| formula | symmetry | case | expt. | method | remark | formation energy [eV per atom] |
|---|---|---|---|---|---|---|
| Pt10NiPd | Cm | - | - | GGA-PBEsol | - | 0.04 |
| Ti5N | C2/c | - | - | HSE | doubtful: it includes the strain energy of another functional's geometry | -0.72 |
| Au3Cu2 | C2/m | - | - | r²SCAN+SOC | doubtful: it includes the strain energy of another functional's geometry | -0.04 |
| PbCd4Te5 | Imm2 | - | - | DFT-LDA | doubtful: it includes the strain energy of another functional's geometry | -0.26 |
| Bi2S2Te | R-3m | - | - | r²SCAN+rVV10 | - | -0.35 |
| LaFe2Si | R-3m | - | - | r²SCAN+rVV10 | - | -0.24 |
| LiSrBi | P4/nmm | - | - | PET-OMAD-S (machine-learned potential) | - | -0.87 |
| SrHfIr2Al | I-4m2 | - | - | r²SCAN | - | -0.80 |
| Ta3NbV6Si6 | Amm2 | - | - | DFT-LDA | doubtful: it includes the strain energy of another functional's geometry | -0.63 |
| ordered Hg0.8Zn0.2S | I-4m2 | - | - | SOGGA | doubtful: it includes the strain energy of another functional's geometry | -0.27 |
| La5Nb2O12 | C2/m | - | - | GGA-PBEsol | - | -3.36 |
| InSbTe2 | P21/m | - | - | DFT-LDA | doubtful: it includes the strain energy of another functional's geometry | -0.11 |
| CsRbPdH2 | Cmcm | - | - | r²SCAN | - | -0.30 |
| ordered Ba0.5Sr0.5Au2 | P6/mmm | - | - | PET-OMat-S (machine-learned potential) | - | -0.76 |
| MoPt2SeS4Te | P1 | - | - | rev-vdW-DF2 | - | -0.38 |
| V3Te2 | I4/mmm | 2D sheet, number of layers: 1 | - | DFT-LDA | doubtful: it includes the strain energy of another functional's geometry | -0.15 |
| Li2CdSiTe4 | I-42m | - | - | rev-vdW-DF2 | - | -0.49 |
| Mg3HgTeSe3 | R3m | - | - | PET-OMat-S (machine-learned potential) | - | -0.90 |
| Fe2CoPt3 | P4/mmm | - | - | GGA-PBEsol | - | -0.16 |
| YNi2CuGa4 | R-3m | - | - | HSE | doubtful: it includes the strain energy of another functional's geometry | -0.45 |
| CaNiGa2 | Cmcm | - | - | DFT-LDA | doubtful: it includes the strain energy of another functional's geometry | -0.56 |
| chalcopyrite AgTlS2 | - | - | - | HSE | - | -0.21 |
| SrHfP2 | R3m | - | - | r²SCAN | - | -1.33 |
| Mg3Au2Zn2 | Cmmm | - | - | r²SCAN+SOC | doubtful: it includes the strain energy of another functional's geometry | -0.35 |
| Rh2Co | P-3m1 | - | - | GGA-PBEsol | - | 0.06 |
| Na2TlPO4 | I-42m | - | - | SevenNet-l3i5 (machine-learned potential) | - | -1.96 |
| HfPt3Pd4 | Immm | - | - | BEEF-vdW | doubtful: it includes the strain energy of another functional's geometry | -0.53 |
| Sc4IrNi2 | R-3m | - | - | GGA-PBEsol | - | -0.57 |
| Ti3Mn3Cr2 | R-3m | - | - | r²SCAN | - | 0.09 |
| thallium chloride (TlCl) | Fm-3m | - | TlCl (Pm-3m): formation enthalpy = -204.1 kJ/mol (298 K) | r²SCAN | - | -1.16 |
| La5AgZn4 | P4/mmm | - | - | HSE | doubtful: it includes the strain energy of another functional's geometry | -0.33 |
| V3Cr3W2 | C2 | - | - | GGA-PBEsol | doubtful: it relaxed to a cell whose proportions differ from the given one's by over 8% | -0.05 |